Computed values

Task: estimate the r2SCAN+rVV10 result for a substrate-free Hf₀.₅Zr₀.₅O₂ film with a thickness of 4 cation layers, cut parallel to the (111) plane of the polar Pca21 crystal (polar axis c, Hf and Zr in alternate planes, with 1 × (F⁻ added on the positive face and O replaced by F on the negative face) per 45 Å² cell) (remark: not checked against measurements).
Answer: mean bond length of F bound to 1 cation (at the polarization's positive face) 1.97 Å, mean Bader charge of F bound to 1 cation (at the polarization's positive face) -0.74 e, mean bond length of oxygen with 2 cation neighbours on the positively polarised face 1.99 angstrom, mean QTAIM charge of O with 2 nearest-neighbour cations at the polarisation's positive face -1.24 e, mean bond length of oxygen with 3 cation neighbours on the positively polarised face 2.17 angstrom and mean QTAIM charge of O with 3 nearest-neighbour cations at the polarisation's positive face -1.33 e

Task: estimate the r2SCAN+rVV10 result for a substrate-free ZrO₂ film with a thickness of 8 cation layers, cut parallel to the (101) plane of the polar Pca21 crystal (polar axis c, with 2 × (O replaced by 2 F) on each face per 37 Å² cell) (remark: not checked against measurements; it may have no barrier to the lower form; only metastable).
Answer: mean bond length of F bound to 1 cation (at the polarization's negative face) 1.89 Å, mean Bader charge of F bound to 1 cation (at the polarization's negative face) -0.66 e, ⟨dM–F⟩ for μ_2-F at the negative polar surface 2.13 angstrom, average partial charge (Bader) of F with cation coordination number 2 at the negative polar surface -0.78 e, ⟨dM–F⟩ for μ_3-F at the negative polar surface 2.37 angstrom and average partial charge (Bader) of F with cation coordination number 3 at the negative polar surface -0.78 e

Q: What does r2SCAN+rVV10 give for a suspended 5-cation-layer-thick membrane cut parallel to the (110) plane of polar orthorhombic HfO₂ (Pmn2_1) (indexed on a 3.4 × 5.1 × 3.8 Å cell, with 1 HF taken up on each face per 47 Å² cell) (remark: not checked against measurements)?
A: The mean bond distance for surface fluorine with 1 nearest-neighbour cation is 1.96 angstrom, the average net Bader charge of F with 1 cation neighbor at the surface is -0.73 e, the average metal–oxygen bond distance for surface O bonded to 2 cations is 2.04 angstrom, the mean net Bader charge of surface O coordinated to 2 metal atoms is -1.30 e, the average metal–oxygen bond distance for surface O bonded to 3 cations is 2.14 angstrom and the mean net Bader charge of surface O coordinated to 3 metal atoms is -1.32 e.